Relaxed structures from a DFT study of these cases:
- a 2-atom Bi cluster on 4H-SiC(0001), with one H on each top Si atom
- a single Bi adatom on 4H-SiC(0001), with one H on each top Si atom
- a 3-atom Bi cluster on 4H-SiC(0001), with one H on each top Si atom
- a 4-atom Bi cluster on 4H-SiC(0001), with one H on each top Si atom

They can include metastable forms and reference structures, such as a clean host or a free molecule. Learned potentials proposed many of the starting structures, and made any amorphous part.

A slab (Bi3C48H24Si48, net moment 1 μB), relaxed in rev-vdW-DF2 with the first 36 atoms held:
123
Lattice="10.6518 0 0 -5.3259 9.2248 0 0 0 29.3" pbc="T T F"
H 0 0 2
H 5.326 0 2
H 2.663 1.537 2
H 7.989 1.537 2
H 0 3.075 2
H 5.326 3.075 2
H -2.663 4.612 2
H 2.663 4.612 2
H 0 6.15 2
H 5.326 6.15 2
H -2.663 7.687 2
H 2.663 7.687 2
C 0 0 3.098
C 5.326 0 3.098
C 2.663 1.537 3.098
C 7.989 1.537 3.098
C 0 3.075 3.098
C 5.326 3.075 3.098
C -2.663 4.612 3.098
C 2.663 4.612 3.098
C 0 6.15 3.098
C 5.326 6.15 3.098
C -2.663 7.687 3.098
C 2.663 7.687 3.098
Si 3.551 0 3.729
Si 8.876 0 3.729
Si 0.888 1.537 3.729
Si 6.214 1.537 3.729
Si -1.775 3.075 3.729
Si 3.551 3.075 3.729
Si 0.888 4.612 3.729
Si 6.214 4.612 3.729
Si -1.775 6.15 3.729
Si 3.551 6.15 3.729
Si -4.438 7.687 3.729
Si 0.888 7.687 3.729
C 3.551 0 5.624
C 8.877 0 5.624
C 0.888 1.537 5.624
C 6.213 1.537 5.624
C -1.775 3.075 5.624
C 3.551 3.075 5.624
C 0.888 4.612 5.624
C 6.214 4.612 5.624
C -1.775 6.149 5.624
C 3.551 6.15 5.624
C -4.438 7.687 5.624
C 0.888 7.687 5.624
Si 0 -0.001 6.26
Si 5.326 -0.001 6.259
Si 2.663 1.537 6.26
Si 7.989 1.537 6.259
Si 0 3.075 6.259
Si 5.326 3.075 6.259
Si -2.663 4.612 6.26
Si 2.663 4.612 6.26
Si 0 6.149 6.26
Si 5.326 6.15 6.259
Si -2.663 7.686 6.26
Si 2.663 7.687 6.26
C 0.001 0 8.15
C 5.326 -0.001 8.149
C 7.989 1.537 8.149
C 0.001 3.075 8.149
C 5.325 3.074 8.15
C -2.662 4.612 8.15
C 2.663 4.612 8.15
C 5.326 6.15 8.149
C 2.664 7.687 8.15
C 2.663 1.537 8.15
C 0.001 6.149 8.15
C -2.662 7.687 8.15
Si -0.887 1.537 8.789
Si 4.438 1.536 8.79
Si 1.776 3.074 8.791
Si 7.101 3.074 8.79
Si -0.887 4.611 8.79
Si 4.438 4.612 8.79
Si -3.551 6.149 8.79
Si 1.776 6.15 8.791
Si -0.887 7.686 8.79
Si 4.439 7.687 8.791
Si -3.55 9.223 8.791
Si 1.775 9.224 8.789
C 1.776 -0.001 10.691
C -0.885 1.536 10.687
C 4.438 1.536 10.69
C 1.776 3.074 10.69
C 7.101 3.073 10.689
C -0.887 4.611 10.69
C 4.437 4.612 10.688
C -3.551 6.149 10.688
C 1.775 6.149 10.691
C -0.888 7.685 10.69
C 4.439 7.687 10.691
C 1.775 9.222 10.686
Si 0 0 11.316
Si 2.663 1.537 11.315
Si 7.991 1.534 11.31
Si 0 3.073 11.312
Si 5.326 3.075 11.31
Si 2.664 4.612 11.315
Si 7.988 4.612 11.311
Si 0 6.148 11.315
Si 5.326 6.148 11.314
Si -2.663 7.686 11.315
Si 2.663 7.687 11.315
Si 0.001 9.223 11.311
H -0.001 0.003 12.816
H 2.666 1.538 12.816
H 7.995 1.526 12.808
H 0.002 3.072 12.814
H 5.322 3.077 12.813
H -2.663 4.617 12.813
H 2.664 4.61 12.816
H -0.002 6.148 12.816
H 5.328 6.146 12.815
H -2.662 7.685 12.815
H 2.661 7.69 12.815
H 0.002 9.222 12.813
Bi 6.036 1.931 15.714
Bi 8.703 3.372 15.706
Bi 7.029 3.292 18.038

A slab (Bi4C48H24Si48), relaxed in r2SCAN+rVV10 with the first 36 atoms held:
124
Lattice="10.6518 0 0 -5.3259 9.2248 0 0 0 29.3" pbc="T T F"
H 0 0 2
H 5.326 0 2
H 2.663 1.537 2
H 7.989 1.537 2
H 0 3.075 2
H 5.326 3.075 2
H -2.663 4.612 2
H 2.663 4.612 2
H 0 6.15 2
H 5.326 6.15 2
H -2.663 7.687 2
H 2.663 7.687 2
C 0 0 3.098
C 5.326 0 3.098
C 2.663 1.537 3.098
C 7.989 1.537 3.098
C 0 3.075 3.098
C 5.326 3.075 3.098
C -2.663 4.612 3.098
C 2.663 4.612 3.098
C 0 6.15 3.098
C 5.326 6.15 3.098
C -2.663 7.687 3.098
C 2.663 7.687 3.098
Si 3.551 0 3.729
Si 8.876 0 3.729
Si 0.888 1.537 3.729
Si 6.214 1.537 3.729
Si -1.775 3.075 3.729
Si 3.551 3.075 3.729
Si 0.888 4.612 3.729
Si 6.214 4.612 3.729
Si -1.775 6.15 3.729
Si 3.551 6.15 3.729
Si -4.438 7.687 3.729
Si 0.888 7.687 3.729
C 3.551 0 5.617
C 8.877 -0.001 5.617
C 0.888 1.537 5.617
C 6.214 1.537 5.617
C -1.776 3.074 5.617
C 3.551 3.075 5.617
C 0.887 4.612 5.617
C 6.214 4.612 5.617
C -1.776 6.15 5.617
C 3.55 6.149 5.616
C -4.438 7.687 5.617
C 0.887 7.687 5.617
Si 2.663 1.536 6.245
Si 7.989 1.536 6.245
Si -0.001 3.073 6.245
Si 5.326 3.073 6.244
Si 2.662 4.611 6.244
Si 7.988 4.611 6.245
Si -0.001 6.149 6.245
Si 5.325 6.149 6.244
Si -2.663 7.687 6.245
Si 2.662 7.686 6.245
Si -5.326 9.224 6.245
Si 0 9.224 6.245
C 2.662 1.536 8.128
C 7.988 1.535 8.129
C -0.002 3.073 8.128
C 5.325 3.073 8.127
C 2.661 4.611 8.127
C 7.988 4.611 8.128
C -0.002 6.149 8.128
C 5.325 6.148 8.127
C -2.664 7.686 8.129
C 2.662 7.686 8.128
C -0.001 9.223 8.129
C 5.325 9.223 8.129
Si 4.437 1.535 8.763
Si 9.763 1.535 8.764
Si 1.773 3.072 8.761
Si 7.1 3.072 8.762
Si -0.889 4.61 8.762
Si 4.437 4.61 8.76
Si 1.773 6.148 8.762
Si 7.1 6.149 8.761
Si -0.889 7.685 8.764
Si 4.437 7.685 8.763
Si -3.552 9.223 8.764
Si 1.774 9.222 8.764
C 4.438 4.611 10.65
C 1.774 -0.001 10.658
C 4.438 1.536 10.655
C 9.763 1.536 10.657
C 1.773 3.072 10.652
C 7.1 3.074 10.653
C -0.889 4.611 10.654
C 1.774 6.149 10.653
C 7.099 6.15 10.651
C -0.889 7.686 10.658
C 4.437 7.686 10.655
C 1.775 9.223 10.657
Si 5.326 0 11.273
Si 2.663 1.538 11.272
Si 7.988 1.538 11.274
Si -0.001 3.075 11.271
Si 5.325 3.075 11.269
Si 2.662 4.611 11.263
Si 7.987 4.614 11.266
Si 0 6.148 11.272
Si 5.325 6.148 11.267
Si -2.664 7.685 11.273
Si 2.662 7.685 11.273
Si 5.325 9.223 11.273
H 5.326 0.003 12.764
H 2.663 1.543 12.764
H 7.987 1.539 12.765
H 0.002 3.079 12.764
H 5.322 3.078 12.761
H -2.667 4.621 12.757
H 2.663 4.609 12.754
H 0 6.141 12.765
H 5.327 6.146 12.76
H -2.668 7.679 12.764
H 2.664 7.681 12.764
H 5.323 9.221 12.764
Bi -1.838 4.04 15.766
Bi 2.153 4.619 15.82
Bi 6.168 3.007 15.899
Bi 4.797 5.66 15.926

A slab (Bi4C48H24Si48), relaxed in r2SCAN+rVV10 with the first 36 atoms held:
124
Lattice="10.6518 0 0 -5.3259 9.2248 0 0 0 29.3" pbc="T T F"
H 0 0 2
H 5.326 0 2
H 2.663 1.537 2
H 7.989 1.537 2
H 0 3.075 2
H 5.326 3.075 2
H -2.663 4.612 2
H 2.663 4.612 2
H 0 6.15 2
H 5.326 6.15 2
H -2.663 7.687 2
H 2.663 7.687 2
C 0 0 3.098
C 5.326 0 3.098
C 2.663 1.537 3.098
C 7.989 1.537 3.098
C 0 3.075 3.098
C 5.326 3.075 3.098
C -2.663 4.612 3.098
C 2.663 4.612 3.098
C 0 6.15 3.098
C 5.326 6.15 3.098
C -2.663 7.687 3.098
C 2.663 7.687 3.098
Si 3.551 0 3.729
Si 8.876 0 3.729
Si 0.888 1.537 3.729
Si 6.214 1.537 3.729
Si -1.775 3.075 3.729
Si 3.551 3.075 3.729
Si 0.888 4.612 3.729
Si 6.214 4.612 3.729
Si -1.775 6.15 3.729
Si 3.551 6.15 3.729
Si -4.438 7.687 3.729
Si 0.888 7.687 3.729
C 3.551 0 5.617
C 8.876 -0.001 5.617
C 0.888 1.536 5.617
C 6.214 1.537 5.617
C -1.775 3.075 5.617
C 3.551 3.074 5.617
C 0.888 4.612 5.617
C 6.214 4.612 5.617
C -1.775 6.149 5.617
C 3.551 6.149 5.617
C -4.439 7.687 5.617
C 0.888 7.687 5.617
Si 5.326 -0.001 6.245
Si 2.663 1.536 6.245
Si 7.988 1.536 6.245
Si 0 3.073 6.244
Si 5.326 3.074 6.245
Si -2.663 4.611 6.245
Si 2.663 4.611 6.244
Si 0 6.149 6.244
Si 5.325 6.148 6.244
Si -2.664 7.686 6.244
Si 2.662 7.686 6.244
Si 5.325 9.223 6.245
C 5.325 -0.001 8.128
C 2.663 1.536 8.129
C 7.987 1.536 8.129
C -0.001 3.073 8.128
C 5.325 3.073 8.13
C 2.663 4.61 8.128
C 7.988 4.611 8.129
C -0.001 6.148 8.128
C 5.326 6.147 8.128
C -2.664 7.686 8.127
C 2.662 7.686 8.128
C 5.325 9.223 8.129
Si 4.437 1.535 8.764
Si 9.762 1.535 8.761
Si 1.774 3.072 8.762
Si 7.1 3.072 8.764
Si -0.889 4.61 8.761
Si 4.437 4.61 8.763
Si 1.775 6.147 8.76
Si 7.101 6.148 8.762
Si -0.889 7.686 8.76
Si 4.437 7.683 8.76
Si -3.551 9.223 8.761
Si 1.774 9.222 8.762
C 1.775 -0.001 10.653
C 4.439 1.536 10.657
C 9.763 1.535 10.653
C 1.775 3.073 10.654
C 7.101 3.072 10.657
C -0.889 4.61 10.653
C 4.438 4.61 10.656
C 1.776 6.147 10.652
C 7.101 6.149 10.655
C -0.89 7.688 10.651
C 4.436 7.684 10.651
C 1.774 9.222 10.655
Si 2.663 1.537 11.273
Si 7.989 1.535 11.273
Si 0 3.073 11.271
Si 5.326 3.074 11.275
Si 2.663 4.611 11.272
Si 7.988 4.612 11.272
Si 5.325 6.149 11.27
Si -0.001 6.15 11.259
Si -2.664 7.687 11.269
Si 2.662 7.685 11.269
Si -0.001 9.223 11.272
Si 5.325 9.221 11.262
H 2.659 1.536 12.764
H 7.991 1.533 12.764
H -0.001 3.074 12.763
H 5.327 3.073 12.766
H -2.66 4.613 12.764
H 2.658 4.612 12.764
H 0 6.156 12.751
H 5.325 6.153 12.762
H -2.662 7.687 12.761
H 2.663 7.684 12.761
H -0.001 9.219 12.763
H 5.323 9.213 12.754
Bi 0.046 1.126 15.574
Bi -0.18 5.119 15.588
Bi 8.545 3.006 16.215
Bi 1.899 3.23 16.413

A slab (Bi4C48H24Si48), relaxed in r2SCAN+rVV10 with the first 36 atoms held:
124
Lattice="10.6518 0 0 -5.3259 9.2248 0 0 0 29.3" pbc="T T F"
H 0 0 2
H 5.326 0 2
H 2.663 1.537 2
H 7.989 1.537 2
H 0 3.075 2
H 5.326 3.075 2
H -2.663 4.612 2
H 2.663 4.612 2
H 0 6.15 2
H 5.326 6.15 2
H -2.663 7.687 2
H 2.663 7.687 2
C 0 0 3.098
C 5.326 0 3.098
C 2.663 1.537 3.098
C 7.989 1.537 3.098
C 0 3.075 3.098
C 5.326 3.075 3.098
C -2.663 4.612 3.098
C 2.663 4.612 3.098
C 0 6.15 3.098
C 5.326 6.15 3.098
C -2.663 7.687 3.098
C 2.663 7.687 3.098
Si 3.551 0 3.729
Si 8.876 0 3.729
Si 0.888 1.537 3.729
Si 6.214 1.537 3.729
Si -1.775 3.075 3.729
Si 3.551 3.075 3.729
Si 0.888 4.612 3.729
Si 6.214 4.612 3.729
Si -1.775 6.15 3.729
Si 3.551 6.15 3.729
Si -4.438 7.687 3.729
Si 0.888 7.687 3.729
C 3.551 0 5.617
C 8.876 -0.001 5.617
C 0.888 1.538 5.617
C 6.214 1.537 5.617
C -1.775 3.075 5.616
C 3.552 3.075 5.617
C 0.889 4.612 5.617
C 6.214 4.612 5.617
C 3.551 6.15 5.617
C -1.775 6.151 5.616
C -4.438 7.688 5.617
C 0.888 7.687 5.617
Si 0 0 6.246
Si 5.326 -0.001 6.246
Si 2.663 1.537 6.246
Si 7.989 1.537 6.246
Si 0 3.075 6.245
Si 5.327 3.075 6.246
Si -2.662 4.612 6.246
Si 2.664 4.612 6.246
Si 0 6.149 6.246
Si 5.327 6.15 6.246
Si -2.663 7.688 6.246
Si 2.663 7.687 6.246
C -0.001 0 8.129
C 5.326 -0.001 8.129
C 2.663 1.538 8.129
C 7.988 1.536 8.129
C 0 3.075 8.128
C 5.327 3.074 8.129
C -2.663 4.612 8.129
C 2.665 4.612 8.129
C 0 6.15 8.129
C 5.326 6.15 8.129
C -2.664 7.688 8.129
C 2.663 7.686 8.129
Si 1.775 0 8.765
Si -0.888 1.538 8.764
Si 4.438 1.537 8.765
Si 1.775 3.075 8.764
Si 7.102 3.075 8.764
Si -0.888 4.612 8.765
Si 4.44 4.611 8.765
Si -3.55 6.15 8.763
Si 1.775 6.149 8.765
Si -0.889 7.686 8.764
Si 4.438 7.687 8.765
Si 1.775 9.223 8.765
C 1.775 0 10.658
C 7.1 0 10.658
C -0.887 1.537 10.655
C 4.438 1.537 10.656
C 1.776 3.073 10.655
C 7.1 3.075 10.656
C -0.887 4.612 10.658
C 4.439 4.611 10.658
C -3.55 6.15 10.654
C 1.776 6.149 10.656
C -0.889 7.686 10.656
C 4.438 7.687 10.656
Si 5.324 -0.001 11.271
Si 10.651 -0.001 11.275
Si 2.663 1.537 11.275
Si 7.99 1.538 11.271
Si 0.001 3.074 11.273
Si 5.326 3.074 11.275
Si -2.663 4.612 11.273
Si 2.662 4.611 11.272
Si 0.001 6.15 11.275
Si 5.328 6.15 11.27
Si -2.663 7.687 11.274
Si 2.663 7.686 11.276
H 2.664 1.538 12.766
H 7.992 1.543 12.762
H 0.002 3.073 12.765
H 5.327 3.074 12.767
H 2.657 4.606 12.763
H 7.986 4.612 12.764
H 0.003 6.152 12.766
H 5.336 6.152 12.762
H -2.663 7.685 12.765
H 2.661 7.687 12.767
H -0.007 9.224 12.763
H 5.324 9.223 12.767
Bi 6.958 0.162 15.523
Bi 3.74 5.98 15.514
Bi 4.416 8.753 16.178
Bi 0.997 6.635 16.304

A slab (Bi4C48H24Si48), relaxed in r2SCAN+rVV10 with the first 36 atoms held:
124
Lattice="10.6518 0 0 -5.3259 9.2248 0 0 0 29.3" pbc="T T F"
H 0 0 2
H 5.326 0 2
H 2.663 1.537 2
H 7.989 1.537 2
H 0 3.075 2
H 5.326 3.075 2
H -2.663 4.612 2
H 2.663 4.612 2
H 0 6.15 2
H 5.326 6.15 2
H -2.663 7.687 2
H 2.663 7.687 2
C 0 0 3.098
C 5.326 0 3.098
C 2.663 1.537 3.098
C 7.989 1.537 3.098
C 0 3.075 3.098
C 5.326 3.075 3.098
C -2.663 4.612 3.098
C 2.663 4.612 3.098
C 0 6.15 3.098
C 5.326 6.15 3.098
C -2.663 7.687 3.098
C 2.663 7.687 3.098
Si 3.551 0 3.729
Si 8.876 0 3.729
Si 0.888 1.537 3.729
Si 6.214 1.537 3.729
Si -1.775 3.075 3.729
Si 3.551 3.075 3.729
Si 0.888 4.612 3.729
Si 6.214 4.612 3.729
Si -1.775 6.15 3.729
Si 3.551 6.15 3.729
Si -4.438 7.687 3.729
Si 0.888 7.687 3.729
C 3.551 0 5.617
C 8.876 0 5.617
C 0.888 1.538 5.617
C 6.214 1.538 5.617
C -1.775 3.075 5.617
C 3.551 3.075 5.617
C 0.888 4.612 5.617
C 6.214 4.612 5.617
C -1.775 6.149 5.617
C 3.551 6.15 5.617
C -4.438 7.687 5.616
C 0.888 7.687 5.617
Si 0 0 6.244
Si 5.326 0 6.246
Si 2.664 1.538 6.245
Si 7.989 1.538 6.246
Si 0.001 3.075 6.246
Si 5.326 3.075 6.246
Si -2.662 4.612 6.246
Si 2.663 4.613 6.246
Si 0.001 6.15 6.246
Si 5.326 6.15 6.245
Si -2.662 7.687 6.244
Si 2.663 7.687 6.246
C 0 0 8.127
C 5.326 0.001 8.129
C 2.664 1.539 8.128
C 7.989 1.538 8.13
C 0.001 3.075 8.129
C 5.327 3.075 8.13
C -2.662 4.612 8.129
C 2.663 4.613 8.13
C 0.001 6.15 8.13
C 5.326 6.15 8.128
C -2.662 7.687 8.127
C 2.662 7.688 8.129
Si 1.776 0.001 8.759
Si 7.101 0.001 8.765
Si -0.888 1.538 8.762
Si 4.439 1.538 8.765
Si 1.776 3.075 8.765
Si 7.102 3.075 8.766
Si -0.887 4.613 8.765
Si 4.439 4.613 8.765
Si -3.55 6.15 8.762
Si 1.776 6.15 8.766
Si -0.887 7.688 8.763
Si 4.438 7.687 8.762
C 1.776 0.002 10.647
C 7.101 0 10.658
C -0.888 1.538 10.654
C 4.439 1.538 10.658
C 1.776 3.075 10.658
C 7.102 3.076 10.659
C -0.887 4.612 10.658
C 4.439 4.613 10.657
C -3.55 6.149 10.652
C 1.776 6.15 10.659
C -0.887 7.688 10.654
C 4.438 7.687 10.652
Si 0.002 0 11.262
Si 5.325 0 11.275
Si 2.662 1.536 11.273
Si 7.99 1.537 11.274
Si 0.001 3.074 11.274
Si 5.326 3.076 11.276
Si -2.663 4.614 11.274
Si 2.664 4.612 11.276
Si 0 6.151 11.274
Si 5.327 6.151 11.272
Si -2.664 7.689 11.263
Si 2.665 7.688 11.274
H 2.658 1.527 12.764
H 7.995 1.535 12.766
H -0.001 3.068 12.766
H 5.324 3.077 12.767
H -2.663 4.62 12.766
H 2.665 4.612 12.767
H -0.004 6.154 12.765
H 5.33 6.157 12.763
H -2.67 7.694 12.755
H 2.669 7.691 12.766
H -5.317 9.223 12.754
H -0.007 9.221 12.766
Bi -2.211 7.196 15.635
Bi 10.246 0.025 15.663
Bi 2.365 0.723 16.312
Bi 5.672 6.486 16.283

A slab (Bi4C48H24Si48), relaxed in r2SCAN+rVV10 with the first 36 atoms held:
124
Lattice="10.6518 0 0 -5.3259 9.2248 0 0 0 29.3" pbc="T T F"
H 0 0 2
H 5.326 0 2
H 2.663 1.537 2
H 7.989 1.537 2
H 0 3.075 2
H 5.326 3.075 2
H -2.663 4.612 2
H 2.663 4.612 2
H 0 6.15 2
H 5.326 6.15 2
H -2.663 7.687 2
H 2.663 7.687 2
C 0 0 3.098
C 5.326 0 3.098
C 2.663 1.537 3.098
C 7.989 1.537 3.098
C 0 3.075 3.098
C 5.326 3.075 3.098
C -2.663 4.612 3.098
C 2.663 4.612 3.098
C 0 6.15 3.098
C 5.326 6.15 3.098
C -2.663 7.687 3.098
C 2.663 7.687 3.098
Si 3.551 0 3.729
Si 8.876 0 3.729
Si 0.888 1.537 3.729
Si 6.214 1.537 3.729
Si -1.775 3.075 3.729
Si 3.551 3.075 3.729
Si 0.888 4.612 3.729
Si 6.214 4.612 3.729
Si -1.775 6.15 3.729
Si 3.551 6.15 3.729
Si -4.438 7.687 3.729
Si 0.888 7.687 3.729
C 3.551 0 5.617
C 8.877 0 5.617
C 0.888 1.537 5.617
C 6.214 1.537 5.617
C -1.775 3.075 5.617
C 3.551 3.075 5.617
C 0.888 4.612 5.617
C 6.214 4.612 5.617
C -1.775 6.15 5.617
C 3.551 6.15 5.617
C -4.438 7.687 5.617
C 0.888 7.687 5.617
Si 0 0 6.245
Si 5.326 0 6.245
Si 2.663 1.537 6.245
Si 7.989 1.537 6.245
Si 0 3.075 6.245
Si 5.326 3.075 6.245
Si -2.663 4.612 6.245
Si 2.663 4.612 6.245
Si 0 6.15 6.245
Si 5.326 6.15 6.245
Si -2.663 7.687 6.245
Si 2.663 7.687 6.245
C 0 -0.001 8.128
C 5.326 0 8.129
C 2.664 1.537 8.129
C 7.989 1.537 8.129
C 0 3.075 8.128
C 5.326 3.075 8.129
C -2.663 4.612 8.129
C 2.663 4.612 8.129
C 0 6.15 8.129
C 5.326 6.15 8.129
C -2.663 7.687 8.129
C 2.663 7.687 8.129
Si 1.776 0 8.764
Si 7.101 0 8.764
Si -0.888 1.537 8.763
Si 4.439 1.537 8.764
Si 1.776 3.075 8.763
Si 7.101 3.075 8.764
Si -0.888 4.612 8.763
Si 4.439 4.612 8.764
Si -3.551 6.15 8.763
Si 1.776 6.15 8.764
Si -0.887 7.687 8.764
Si 4.438 7.687 8.764
C 1.776 -0.001 10.656
C 7.101 -0.001 10.656
C 4.439 1.537 10.656
C 9.764 1.536 10.654
C 1.776 3.074 10.654
C 7.101 3.074 10.656
C -0.888 4.613 10.654
C 4.439 4.612 10.656
C -3.551 6.15 10.655
C 1.776 6.15 10.656
C -0.888 7.687 10.656
C 4.438 7.686 10.656
Si 0 0 11.271
Si 5.326 0 11.273
Si 2.663 1.538 11.272
Si 7.99 1.537 11.273
Si 0 3.074 11.27
Si 5.326 3.074 11.273
Si -2.663 4.612 11.27
Si 2.663 4.612 11.271
Si 0 6.149 11.272
Si 5.326 6.149 11.272
Si -2.663 7.687 11.273
Si 2.663 7.687 11.273
H 5.326 0 12.764
H 10.651 -0.001 12.762
H 2.663 1.539 12.764
H 7.991 1.536 12.764
H 0 3.074 12.758
H 5.325 3.075 12.764
H -2.663 4.613 12.762
H 2.664 4.611 12.762
H -0.001 6.149 12.764
H 5.326 6.149 12.763
H -2.662 7.685 12.764
H 2.665 7.688 12.764
Bi -0.751 1.518 15.711
Bi 1.708 3.192 15.699
Bi -0.971 4.484 15.686
Bi -0.006 3.086 18.137

A slab (Bi4C48H24Si48), relaxed in r2SCAN+rVV10 with the first 36 atoms held:
124
Lattice="10.6518 0 0 -5.3259 9.2248 0 0 0 29.3" pbc="T T F"
H 0 0 2
H 5.326 0 2
H 2.663 1.537 2
H 7.989 1.537 2
H 0 3.075 2
H 5.326 3.075 2
H -2.663 4.612 2
H 2.663 4.612 2
H 0 6.15 2
H 5.326 6.15 2
H -2.663 7.687 2
H 2.663 7.687 2
C 0 0 3.098
C 5.326 0 3.098
C 2.663 1.537 3.098
C 7.989 1.537 3.098
C 0 3.075 3.098
C 5.326 3.075 3.098
C -2.663 4.612 3.098
C 2.663 4.612 3.098
C 0 6.15 3.098
C 5.326 6.15 3.098
C -2.663 7.687 3.098
C 2.663 7.687 3.098
Si 3.551 0 3.729
Si 8.876 0 3.729
Si 0.888 1.537 3.729
Si 6.214 1.537 3.729
Si -1.775 3.075 3.729
Si 3.551 3.075 3.729
Si 0.888 4.612 3.729
Si 6.214 4.612 3.729
Si -1.775 6.15 3.729
Si 3.551 6.15 3.729
Si -4.438 7.687 3.729
Si 0.888 7.687 3.729
C 3.551 0 5.617
C 8.877 0 5.617
C 0.888 1.537 5.617
C 6.214 1.537 5.617
C -1.775 3.075 5.617
C 3.551 3.075 5.617
C 0.888 4.612 5.617
C 6.214 4.612 5.617
C -1.775 6.15 5.617
C 3.551 6.15 5.617
C -4.438 7.687 5.617
C 0.888 7.687 5.617
Si 0 0 6.245
Si 5.326 -0.001 6.245
Si 2.663 1.537 6.245
Si 7.989 1.537 6.245
Si 0 3.075 6.245
Si 5.326 3.075 6.245
Si -2.663 4.612 6.245
Si 2.663 4.612 6.245
Si 0 6.149 6.245
Si 5.326 6.149 6.245
Si -2.663 7.687 6.245
Si 2.663 7.687 6.245
C 0 0 8.128
C 5.326 -0.001 8.128
C 2.663 1.537 8.128
C 7.99 1.537 8.128
C 0.001 3.075 8.129
C 5.326 3.075 8.128
C -2.662 4.612 8.128
C 2.663 4.612 8.128
C 0 6.149 8.129
C 5.326 6.15 8.128
C -2.663 7.687 8.129
C 2.663 7.687 8.129
Si 7.101 0 8.762
Si -0.887 1.537 8.762
Si 4.438 1.537 8.761
Si 1.776 3.075 8.763
Si 7.102 3.075 8.761
Si -0.887 4.612 8.763
Si 4.438 4.612 8.762
Si -3.551 6.149 8.762
Si 1.775 6.15 8.763
Si -0.888 7.687 8.763
Si 4.438 7.687 8.762
Si -3.551 9.224 8.762
C -0.887 1.537 10.655
C 4.438 1.535 10.652
C 1.776 3.074 10.655
C 7.102 3.074 10.652
C -0.886 4.611 10.656
C 4.437 4.613 10.654
C -3.551 6.149 10.655
C 1.775 6.15 10.655
C -0.888 7.685 10.656
C 4.437 7.688 10.654
C -3.552 9.222 10.654
C 1.775 9.224 10.655
Si 0 -0.001 11.271
Si 5.325 -0.001 11.271
Si 2.663 1.536 11.268
Si 7.989 1.538 11.268
Si 0.001 3.074 11.272
Si 5.326 3.074 11.267
Si -2.663 4.611 11.27
Si 2.663 4.612 11.272
Si 0.001 6.149 11.273
Si 5.325 6.15 11.268
Si -2.663 7.686 11.272
Si 2.663 7.687 11.272
H 5.326 0.001 12.763
H 2.663 1.534 12.759
H 7.989 1.54 12.759
H 0.002 3.073 12.763
H 5.326 3.073 12.755
H 2.665 4.611 12.763
H 7.987 4.61 12.761
H 0.001 6.148 12.764
H 5.324 6.152 12.759
H -2.666 7.686 12.764
H 2.664 7.688 12.764
H 5.325 9.224 12.762
Bi 3.625 2.845 15.636
Bi 5.96 4.685 15.648
Bi 6.386 1.743 15.694
Bi 5.285 3.124 18.096

A slab (Bi4C48H24Si48), relaxed in PBEsol with the first 36 atoms held:
124
Lattice="10.6518 0 0 -5.3259 9.2248 0 0 0 29.3" pbc="T T F"
H 0 0 2
H 5.326 0 2
H 2.663 1.537 2
H 7.989 1.537 2
H 0 3.075 2
H 5.326 3.075 2
H -2.663 4.612 2
H 2.663 4.612 2
H 0 6.15 2
H 5.326 6.15 2
H -2.663 7.687 2
H 2.663 7.687 2
C 0 0 3.098
C 5.326 0 3.098
C 2.663 1.537 3.098
C 7.989 1.537 3.098
C 0 3.075 3.098
C 5.326 3.075 3.098
C -2.663 4.612 3.098
C 2.663 4.612 3.098
C 0 6.15 3.098
C 5.326 6.15 3.098
C -2.663 7.687 3.098
C 2.663 7.687 3.098
Si 3.551 0 3.729
Si 8.876 0 3.729
Si 0.888 1.537 3.729
Si 6.214 1.537 3.729
Si -1.775 3.075 3.729
Si 3.551 3.075 3.729
Si 0.888 4.612 3.729
Si 6.214 4.612 3.729
Si -1.775 6.15 3.729
Si 3.551 6.15 3.729
Si -4.438 7.687 3.729
Si 0.888 7.687 3.729
C 3.551 0 5.617
C 8.876 0 5.617
C 0.888 1.538 5.617
C 6.214 1.537 5.617
C -1.775 3.075 5.617
C 3.551 3.075 5.617
C 0.888 4.612 5.617
C 6.214 4.612 5.617
C 3.551 6.149 5.617
C -1.775 6.15 5.617
C -4.438 7.688 5.617
C 0.888 7.687 5.617
Si 0 0 6.247
Si 5.326 -0.001 6.247
Si 2.663 1.537 6.247
Si 7.989 1.537 6.247
Si 0 3.075 6.247
Si 5.327 3.075 6.247
Si -2.662 4.612 6.247
Si 2.664 4.612 6.247
Si 0 6.149 6.247
Si 5.327 6.15 6.247
Si -2.663 7.688 6.247
Si 2.663 7.687 6.247
C 0 0 8.132
C 5.326 -0.001 8.132
C 2.663 1.538 8.132
C 7.989 1.537 8.132
C 0 3.075 8.132
C 5.327 3.074 8.132
C -2.663 4.613 8.132
C 2.664 4.612 8.132
C 0 6.15 8.132
C 5.326 6.15 8.132
C -2.663 7.688 8.132
C 2.663 7.686 8.131
Si 1.775 0 8.768
Si -0.888 1.538 8.767
Si 4.439 1.537 8.767
Si 1.775 3.075 8.767
Si 7.102 3.075 8.767
Si -0.887 4.612 8.768
Si 4.439 4.612 8.767
Si 1.776 6.149 8.768
Si -3.55 6.15 8.766
Si -0.888 7.687 8.767
Si 4.438 7.687 8.768
Si 1.776 9.224 8.767
C 1.775 0 10.661
C 7.101 0 10.66
C -0.887 1.538 10.66
C 4.438 1.538 10.66
C 1.775 3.074 10.659
C 7.101 3.075 10.66
C -0.887 4.613 10.661
C 4.439 4.612 10.66
C 1.776 6.149 10.66
C -3.549 6.15 10.659
C -0.888 7.687 10.66
C 4.439 7.687 10.66
Si 0 0 11.28
Si 5.326 0 11.275
Si 2.663 1.537 11.278
Si 7.989 1.538 11.275
Si 0 3.075 11.277
Si 5.326 3.075 11.277
Si -2.663 4.613 11.276
Si 2.663 4.612 11.275
Si 0.001 6.15 11.28
Si 5.327 6.15 11.274
Si -2.663 7.688 11.278
Si 2.663 7.687 11.281
H 5.331 0.002 12.783
H 2.664 1.538 12.781
H 7.985 1.534 12.782
H 0.002 3.074 12.781
H 5.327 3.074 12.782
H 2.664 4.613 12.782
H 7.987 4.613 12.78
H 5.327 6.149 12.782
H 0.004 6.152 12.785
H -2.663 7.686 12.781
H 2.661 7.689 12.789
H 5.323 9.222 12.786
Bi 6.983 0.127 15.473
Bi 3.723 5.994 15.46
Bi 4.398 8.72 16.227
Bi 1.027 6.646 16.343
